DFT results

formula  symmetry  system  theory  remark  WF [eV]
C1 Se3 Ta3  -  freestanding sheet  GGA-PBEsol  -  4.73
CoPtNi2Al2 intermetallic  P4mm, No. 99  (110) surface plane, 8.0-Å-thick slab  r²SCAN  doubtful  4.87